Compound; Space group; Method; Result; lab value
Pr2Fe3Co6Si9; I4/mmm; r2SCAN; bulk modulus 175 GPa; -
YAlF6; P4_122, no. 91; PBE0; formation energy -4.0 eV/atom; -
ferrous chloride (FeCl2); P-6m2, no. 187; r²SCAN+rVV10; calculated least direct gap 0.15 eV; -
BaIn2O2S2; P-6m2, no. 187; r2SCAN; formation energy -1.6 eV/atom; -
Ba2NBr; P-3m1, no. 164; r²SCAN+rVV10; net magnetic moment 0.0 μB/atom; -
GeSi2O6; I-42m, no. 121; HSE06; calculated least direct gap 6.93 eV; -
dicesium trisulfide (Cs2S3); Cmc2_1, no. 36; r²SCAN+rVV10; "density 3.60 g/cm³; energy above competing phases -43 meV/atom; cohesive energy 3.18 eV/atom"; density = 3.47 g/cm³
La2CuZn5; Amm2, no. 38; PBE; "density 6.94 g/cm³; cohesive energy 2.50 eV/atom; states at Fermi level 0.63 per eV per atom"; -